First-principles data

AlSnSbO6 [P-31c], V_{Sb}; DD-RSH-CAM; E(0/−) - E_VBM 3.34 eV; E_CBM - E(0/−) 1.64 eV; E(−/2−) - E_VBM 3.85 eV; E_CBM - E(−/2−) 1.12 eV; E(2−/5−) - E_VBM 4.41 eV; E_CBM - E(2−/5−) 0.57 eV